Computed values

Within HSE, orthorhombic ordered Na0.75Li0.25S [#21] (remark: doubtful: it includes the strain energy of another functional's geometry) is found to have a ΔH_mix relative to LiS (I4/mmm) and NaS (I4/mmm) of 17.67 meV per atom.

orthorhombic ordered Na0.25Li0.75S [#21] was studied in r²SCAN (remark: doubtful: the cell and its end members may not have kept one structure), where its ΔH_mix relative to LiS (I4/mmm) and NaS (I4/mmm) equals 16.77 meV per atom.